Calculated properties

According to rev-vdW-DF2, Ru(dmbd)(CO) adsorbed on Ru(10-11) (dmbd: 2,3-dimethylbutadiene) has a net Bader charge of the adsorbate of -0.69 e, an adsorption-induced work function change at a coverage of one adsorbate per 0.93 nm² of -0.95 eV and an ω_max of the adsorbate (harmonic) of 3107 1/cm.
At the r2SCAN+rVV10 level, NMe3 adsorbed on bare Ir(111) (molecular adsorption, coverage 0.98 nm⁻²) shows a net Bader charge of the adsorbate of 0.19 e and a change in work function on adsorption (ΔΦ) of -1.38 eV.
At the rev-vdW-DF2 level, CH3OH adsorbed on the Mo(110) surface precovered with 5.3 × 10^14 Br atoms/cm² (1.12 nm² surface supercell) (remark: the layer rearranges into a higher form than its reference, and a lower one may exist) shows a net Bader charge of the adsorbate of 0.00 e, a ΔΦ_ads of -0.52 eV and an ω_max of the adsorbate (harmonic) of 3533 1/cm.
At the r2SCAN+rVV10 level, fluorinated α-Al2O3(0001) (15.3 bridging F/nm²) with adsorbed TaF5 (molecular adsorption, coverage 0.73 nm⁻²) shows a net Bader charge of the adsorbate of -0.01 e and a shift in the local vacuum level above the surface upon adsorption of 0.00 eV.